compound	space group	method	remark	alloy formation enthalpy from the P-43m parent compounds Al4AsSb3 and In4AsSb3 [meV per atom]
Al3InAsSb3	R3m, No. 160	PBE	doubtful: it includes the strain energy of another functional's geometry	9.439
Al2In2AsSb3	Cmm2, No. 35	r2SCAN	doubtful: it includes the strain energy of another functional's geometry	9.137